Crystal; Space group; Case; Theory; Remark; Result
WC-type TaN; -; (0001) top surface, current along [11-20], single crystal with fully diffuse surfaces; r2SCAN + a Boltzmann size-effect model; "not checked against measurements; its bulk resistivity comes from a calculation that missed its lab check"; "thin-film resistivity at 295 K (5 nm thick) 152 μΩ cm; thin-film resistivity at 295 K (10 nm thick) 99.7 μΩ cm; thin-film resistivity at 295 K (20 nm thick) 68.4 μΩ cm"
4H-Ag; P6₃/mmc, hexagonal; (0001) top surface, current along [11-20], single crystal with fully diffuse surfaces; r2SCAN + a Boltzmann size-effect model; -; "thin-film resistivity at 295 K (5 nm thick) 8.02 μΩ cm; thin-film resistivity at 295 K (10 nm thick) 5.34 μΩ cm; thin-film resistivity at 295 K (20 nm thick) 3.80 μΩ cm"
LiCu₂Si; Fm3̄m, cubic; (110) top surface, current in that plane and perpendicular to [1-10], single crystal with fully diffuse surfaces; r2SCAN + a Boltzmann size-effect model; "not checked against measurements; its bulk resistivity comes from a calculation that missed its lab check"; "thin-film resistivity at 295 K (5 nm thick) 12.4 μΩ cm; thin-film resistivity at 295 K (10 nm thick) 9.22 μΩ cm; thin-film resistivity at 295 K (20 nm thick) 7.39 μΩ cm"
YNi₂Si₂; I4/mmm, tetragonal; (100) top surface, current along [010], single crystal with fully diffuse surfaces; r2SCAN + a Boltzmann size-effect model; "not checked against measurements; its bulk resistivity comes from a calculation that missed its lab check"; "thin-film resistivity at 295 K (5 nm thick) 34.5 μΩ cm; thin-film resistivity at 295 K (10 nm thick) 27.5 μΩ cm; thin-film resistivity at 295 K (20 nm thick) 24.0 μΩ cm"
Mg2Ni3P; R-3m; (10-11) top surface, current in that plane and perpendicular to [01-1-1], single crystal with fully diffuse surfaces; r2SCAN + a Boltzmann size-effect model; "not checked against measurements; its bulk resistivity comes from a calculation that missed its lab check"; "thin-film resistivity at 295 K (5 nm thick) 31.6 μΩ cm; thin-film resistivity at 295 K (10 nm thick) 26.6 μΩ cm; thin-film resistivity at 295 K (20 nm thick) 23.9 μΩ cm"
CuS₂; Pnnm, orthorhombic; (011) top surface, current along [100], single crystal with fully diffuse surfaces; r2SCAN + a Boltzmann size-effect model; "not checked against measurements; its bulk resistivity comes from a calculation that missed its lab check"; "thin-film resistivity at 295 K (5 nm thick) 26.2 μΩ cm; thin-film resistivity at 295 K (10 nm thick) 21.5 μΩ cm; thin-film resistivity at 295 K (20 nm thick) 19.1 μΩ cm"
LuSi; Cmcm, orthorhombic; (001) top surface, current along [100], single crystal with fully diffuse surfaces; r2SCAN + a Boltzmann size-effect model; "not checked against measurements; its bulk resistivity comes from a calculation that missed its lab check"; "thin-film resistivity at 295 K (5 nm thick) 125 μΩ cm; thin-film resistivity at 295 K (10 nm thick) 88.9 μΩ cm; thin-film resistivity at 295 K (20 nm thick) 69.8 μΩ cm"
Al₂CuMg; Cmcm, orthorhombic; (001) top surface, current in that plane and perpendicular to [100], single crystal with fully diffuse surfaces; r2SCAN + a Boltzmann size-effect model; "not checked against measurements; its bulk resistivity comes from a calculation that missed its lab check"; "thin-film resistivity at 295 K (5 nm thick) 20.9 μΩ cm; thin-film resistivity at 295 K (10 nm thick) 15.4 μΩ cm; thin-film resistivity at 295 K (20 nm thick) 12.1 μΩ cm"
CaCo₂Si₂; I4/mmm, tetragonal; (110) top surface, current in that plane and perpendicular to [1-10], single crystal with fully diffuse surfaces; r2SCAN + a Boltzmann size-effect model; "not checked against measurements; its bulk resistivity comes from a calculation that missed its lab check"; "thin-film resistivity at 295 K (5 nm thick) 18.7 μΩ cm; thin-film resistivity at 295 K (10 nm thick) 13.7 μΩ cm; thin-film resistivity at 295 K (20 nm thick) 10.9 μΩ cm"
C49-TiSi₂; -; (010) top surface, current in that plane and perpendicular to [100], single crystal with fully diffuse surfaces; r2SCAN + a Boltzmann size-effect model; "not checked against measurements; its bulk resistivity comes from a calculation that missed its lab check"; "thin-film resistivity at 295 K (5 nm thick) 24.6 μΩ cm; thin-film resistivity at 295 K (10 nm thick) 18.9 μΩ cm; thin-film resistivity at 295 K (20 nm thick) 15.8 μΩ cm"
YNi₄B; P6/mmm, hexagonal; (0001) top surface, current in that plane and perpendicular to [11-20], single crystal with fully diffuse surfaces; r2SCAN + a Boltzmann size-effect model; "not checked against measurements; its bulk resistivity comes from a calculation that missed its lab check"; "thin-film resistivity at 295 K (5 nm thick) 45.0 μΩ cm; thin-film resistivity at 295 K (10 nm thick) 37.2 μΩ cm; thin-film resistivity at 295 K (20 nm thick) 32.9 μΩ cm"
SrNi₃Ge₂; P6₃/mmc, hexagonal; averaged over orientations, single crystal with fully diffuse surfaces; PBEsol + a Boltzmann size-effect model; "not checked against measurements; its bulk resistivity comes from a calculation that missed its lab check"; "thin-film resistivity at 295 K (5 nm thick) 108 μΩ cm; thin-film resistivity at 295 K (10 nm thick) 83.8 μΩ cm; thin-film resistivity at 295 K (20 nm thick) 71.1 μΩ cm; thin-film resistivity at 295 K (50 nm thick) 63.5 μΩ cm"
Pd₅AgP; P4/mmm, tetragonal; (101) top surface, current in that plane and perpendicular to [010], single crystal with fully diffuse surfaces; r2SCAN + a Boltzmann size-effect model; "not checked against measurements; its bulk resistivity comes from a calculation that missed its lab check"; "thin-film resistivity at 295 K (5 nm thick) 23.4 μΩ cm; thin-film resistivity at 295 K (10 nm thick) 17.0 μΩ cm; thin-film resistivity at 295 K (20 nm thick) 13.5 μΩ cm"
TaPd₂; Immm, orthorhombic; (001) top surface, current along [100], single crystal with fully diffuse surfaces; r2SCAN + a Boltzmann size-effect model; "not checked against measurements; its bulk resistivity comes from a calculation that missed its lab check"; "thin-film resistivity at 295 K (5 nm thick) 16.7 μΩ cm; thin-film resistivity at 295 K (10 nm thick) 14.9 μΩ cm; thin-film resistivity at 295 K (20 nm thick) 13.9 μΩ cm"
Sc₂RuIn; P4/mmm, tetragonal; (110) top surface, current in that plane and perpendicular to [1-10], single crystal with fully diffuse surfaces; r2SCAN + a Boltzmann size-effect model; "not checked against measurements; its bulk resistivity comes from a calculation that missed its lab check"; "thin-film resistivity at 295 K (5 nm thick) 15.1 μΩ cm; thin-film resistivity at 295 K (10 nm thick) 11.9 μΩ cm; thin-film resistivity at 295 K (20 nm thick) 10.3 μΩ cm"
Ta; Im-3m; (111) top surface, current in that plane and perpendicular to [10-1], single crystal with fully diffuse surfaces; r2SCAN + a Boltzmann size-effect model; -; "thin-film resistivity at 295 K (5 nm thick) 17.9 μΩ cm; thin-film resistivity at 295 K (10 nm thick) 15.8 μΩ cm; thin-film resistivity at 295 K (20 nm thick) 14.8 μΩ cm"
PdCd; P4/mmm; (101) top surface, current along [010], single crystal with fully diffuse surfaces; r2SCAN + a Boltzmann size-effect model; "not checked against measurements; its bulk resistivity comes from a calculation that missed its lab check"; "thin-film resistivity at 295 K (5 nm thick) 15.2 μΩ cm; thin-film resistivity at 295 K (10 nm thick) 10.7 μΩ cm; thin-film resistivity at 295 K (20 nm thick) 7.97 μΩ cm"
NiB; Cmcm; (111) top surface, current along [1-10], single crystal with fully diffuse surfaces; r2SCAN + a Boltzmann size-effect model; "not checked against measurements; its bulk resistivity comes from a calculation that missed its lab check"; "thin-film resistivity at 295 K (5 nm thick) 21.7 μΩ cm; thin-film resistivity at 295 K (10 nm thick) 15.9 μΩ cm; thin-film resistivity at 295 K (20 nm thick) 12.8 μΩ cm"
CaF2-type PtAl₂; -; (110) top surface, current along [1-10], single crystal with fully diffuse surfaces; r2SCAN + a Boltzmann size-effect model; "not checked against measurements; its bulk resistivity comes from a calculation that missed its lab check"; "thin-film resistivity at 295 K (5 nm thick) 12.0 μΩ cm; thin-film resistivity at 295 K (10 nm thick) 9.51 μΩ cm; thin-film resistivity at 295 K (20 nm thick) 8.11 μΩ cm"
Heusler Ni₂ZrAl; -; (111) top surface, current along [10-1], single crystal with fully diffuse surfaces; RPBE + a Boltzmann size-effect model; "not checked against measurements; its bulk resistivity comes from a calculation that missed its lab check; the lattice has imaginary phonons at 295 K in one or more functionals"; "thin-film resistivity at 295 K (5 nm thick) 73.0 μΩ cm; thin-film resistivity at 295 K (10 nm thick) 65.6 μΩ cm; thin-film resistivity at 295 K (20 nm thick) 62.3 μΩ cm"
Rh₂Si; Pnma, orthorhombic; averaged over orientations, single crystal with fully diffuse surfaces; RPBE + a Boltzmann size-effect model; "not checked against measurements; its bulk resistivity comes from a calculation that missed its lab check"; "thin-film resistivity at 295 K (5 nm thick) 75.3 μΩ cm; thin-film resistivity at 295 K (10 nm thick) 67.4 μΩ cm; thin-film resistivity at 295 K (20 nm thick) 63.6 μΩ cm; thin-film resistivity at 295 K (50 nm thick) 61.5 μΩ cm"
9R Li; R-3m; (11-20) top surface, current in that plane and perpendicular to [1-100], single crystal with fully diffuse surfaces; r2SCAN + a Boltzmann size-effect model; -; "thin-film resistivity at 295 K (5 nm thick) 20.0 μΩ cm; thin-film resistivity at 295 K (10 nm thick) 14.4 μΩ cm; thin-film resistivity at 295 K (20 nm thick) 11.5 μΩ cm"
D022 Al₃Hf; -; (101) top surface, current in that plane and perpendicular to [010], single crystal with fully diffuse surfaces, D022 structure; r2SCAN + a Boltzmann size-effect model; "not checked against measurements; its bulk resistivity comes from a calculation that missed its lab check"; "thin-film resistivity at 295 K (5 nm thick) 24.9 μΩ cm; thin-film resistivity at 295 K (10 nm thick) 17.6 μΩ cm; thin-film resistivity at 295 K (20 nm thick) 13.7 μΩ cm"
L10 PdZn; -; averaged over orientations, single crystal with fully diffuse surfaces; PBEsol + a Boltzmann size-effect model; "not checked against measurements; its bulk resistivity comes from a calculation that missed its lab check"; "thin-film resistivity at 295 K (5 nm thick) 15.0 μΩ cm; thin-film resistivity at 295 K (10 nm thick) 9.82 μΩ cm; thin-film resistivity at 295 K (20 nm thick) 6.95 μΩ cm; thin-film resistivity at 295 K (50 nm thick) 5.07 μΩ cm"